1. H2 on Si-terminated CoSi2(111): optB88-vdW//rev-vdW-DF2 (remark: the same calculation in rev-vdW-DF2 missed its lab check) energy of adsorption (negative = exothermic) -0.06 eV